Q: What does rev-vdW-DF2 give for an ordered monolayer of the phosphonic acid C2H7O3P (R-PO(OH)2 → RPO3H* + ½ H2, R = ethyl) on pristine NiAl(110) (3.46 molecules/nm², 2 per cell) (remark: this kind of calculation missed its lab check)?
A: The ML thickness (top atom of uncoated substrate to top atom of film, leaving out H) is 4.9 Å.

Task: estimate the rev-vdW-DF2 result for an ordered monolayer of the alcohol C12H26O (R-OH → RO* + H*, R = dodecyl, H* on a surface anion) on bare tetragonal SrTiO3(001), SrO-ended (4.95 molecules/nm², 3 per cell) (remark: this kind of calculation missed its lab check).
Answer: ML thickness (top atom of uncoated substrate to top atom of film, leaving out H) 14.7 Å

Q: What does rev-vdW-DF2 give for an ordered monolayer of the phosphonic acid C10H6F17O3P (R-PO(OH)2 → RPO3* + H2, R = 1H,1H,2H,2H-perfluorodecyl) on pristine (111) facet of Au (2.75 molecules/nm², 1 per cell) (remark: this kind of calculation missed its lab check; without the herringbone reconstruction)?
A: The ML thickness (top atom of uncoated substrate to top atom of film, leaving out H) is 13.0 Å.

Task: estimate the rev-vdW-DF2 result for an ordered monolayer of the aminosilane C10H12F5NSi (O-H* + R-SiMe2(NMe2) → O-SiMe2R* + HNMe2, R = pentafluorophenyl) on hydroxyl-terminated α-Al$_{2}$O$_{3}$(0001) (bridging OH, 15.3 nm⁻²) (3.41 molecules/nm², 2 per cell) (remark: this kind of calculation missed its lab check; includes a rearrangement of the surface).
Answer: ML thickness (top atom of uncoated substrate to top atom of film, leaving out H) 7.8 Å

Task: estimate the rev-vdW-DF2 result for an ordered monolayer of the amine C8H19N (R-NH2 → RNH2*, R = octyl) on bare Al(111) (4.15 molecules per nm², 2 per cell) (remark: this kind of calculation missed its lab check).
Answer: ML thickness (top atom of uncoated substrate to top atom of film, leaving out H) 10.0 Å

Q: What does rev-vdW-DF2 give for an ordered monolayer of the amine C8H19N (R-NH2 → RNH2*, R = octyl) on bare Ag(111) (3.97 molecules per nm², 2 per cell) (remark: this kind of calculation missed its lab check; not every molecule is bonded to the surface)?
A: The ML thickness (top atom of uncoated substrate to top atom of film, leaving out H) is 10.0 Å.

Q: What does rev-vdW-DF2 give for an ordered monolayer of the phosphonic acid C12H27O3P (R-PO(OH)2 → RPO3H* + ½ H2, R = dodecyl) on pristine (0001) facet of Ru (4.54 molecules/nm², 2 per cell) (remark: this kind of calculation missed its lab check)?
A: The ML thickness (top atom of uncoated substrate to top atom of film, leaving out H) is 14.7 Å.

Q: What does rev-vdW-DF2 give for an ordered monolayer of the thiol C6HF5S (R-SH → RS* + H*, R = pentafluorophenyl, H* on a surface anion) on bare monoclinic HfO2(001) (3.79 molecules per nm², 2 per cell) (remark: this kind of calculation missed its lab check)?
A: The ML thickness (top atom of uncoated substrate to top atom of film, leaving out H) is 5.9 Å.

Q: What does rev-vdW-DF2 give for an ordered monolayer of C6H6O (R-OH → RO* + H*, R = phenyl, H* on a surface anion) on clean rutile SnO$_{2}$(110) slab (4.66 molecules/nm², 2 per cell) (remark: this kind of calculation missed its lab check; sensitive to the slab's thickness)?
A: The ML thickness (top atom of uncoated substrate to top atom of film, leaving out H) is 4.5 Å.

Q: What does rev-vdW-DF2 give for an ordered monolayer of the phosphonic acid C6H7O3P (R-PO(OH)2 → RPO3H* + ½ H2, R = phenyl) on pristine (110) facet of Ta (4.35 molecules/nm², 2 per cell) (remark: this kind of calculation missed its lab check; a ring has leant over, and binds through its carbons; a proton has passed between the heads, so the equation gives their average form)?
A: The ML thickness (top atom of uncoated substrate to top atom of film, leaving out H) is 5.3 Å.

Q: What does rev-vdW-DF2 give for an ordered monolayer of the thiol C2H6S (R-SH → RS* + ½ H2, R = ethyl) on pristine (111) facet of Rh (4.02 molecules/nm², 1 per cell) (remark: this kind of calculation missed its lab check)?
A: The ML thickness (top atom of uncoated substrate to top atom of film, leaving out H) is 3.7 Å.

Task: estimate the rev-vdW-DF2 result for an ordered monolayer of the amine C10H6F17N (R-NH2 → RNH2*, R = 1H,1H,2H,2H-perfluorodecyl) on pristine RuAl(110) (3.19 molecules/nm², 2 per cell) (remark: this kind of calculation missed its lab check; r2SCAN+rVV10's magnetism here may be an artefact).
Answer: ML thickness (top atom of uncoated substrate to top atom of film, leaving out H) 12.9 Å

Task: estimate the rev-vdW-DF2 result for an ordered monolayer of the carboxylic acid C19H38O2 (R-COOH → RCOO* + H*, R = octadecyl, H* on a surface anion) on pristine GaN(10-10) (4.06 molecules/nm², 2 per cell) (remark: this kind of calculation missed its lab check).
Answer: ML thickness (top atom of uncoated substrate to top atom of film, leaving out H) 19.2 Å

Task: estimate the rev-vdW-DF2 result for an ordered monolayer of the carboxylic acid C7HF5O2 (R-COOH → RCOO* + H*, R = pentafluorophenyl, H* on a surface anion) on pristine Cu$_{2}$O(111) (3.23 molecules/nm², 2 per cell) (remark: this kind of calculation missed its lab check; a non-stoichiometric surface may be more stable; includes a rearrangement of the surface).
Answer: ML thickness (top atom of uncoated substrate to top atom of film, leaving out H) 6.6 Å

Task: estimate the rev-vdW-DF2 result for an ordered monolayer of the alkyne C20H38 (R-C≡CH → RCC* + ½ H2, R = octadecyl) on bare Co(0001) (4.76 molecules per nm², 1 per cell) (remark: this kind of calculation missed its lab check).
Answer: ML thickness (top atom of uncoated substrate to top atom of film, leaving out H) 21.0 Å

Q: What does rev-vdW-DF2 give for an ordered monolayer of the carboxylic acid C5H10O2 (R-COOH → RCOO* + H*, R = butyl, H* on a surface anion) on bare hexagonal La2O3(0001) (3.74 molecules per nm², 2 per cell) (remark: this kind of calculation missed its lab check; includes a rearrangement of the surface)?
A: The ML thickness (top atom of uncoated substrate to top atom of film, leaving out H) is 4.8 Å.